Computed values

We ran r2SCAN on an O atom (neighbours Ga at 1.91 Å (which has 5 O), In at 2.07 Å (5 O), In at 2.12 Å (5 O); 2.42 Å from the defect) at an O vacancy (charge +2; the missing O was bonded to 3 In and 1 Zn; nearest metals In at 2.2 Å, In at 2.3 Å, In at 2.6 Å, Zn at 2.7 Å and Ga at 3.1 Å) in amorphous InGaZnO4 (cooled at 3 K/ps) (remark: such values missed their lab check; a learned potential made the glass) and found that its ¹⁷O quadrupole coupling C_Q (eQV_zz/h) is 6.36 MHz and its asymmetry parameter of the nuclear quadrupole interaction is 0.11.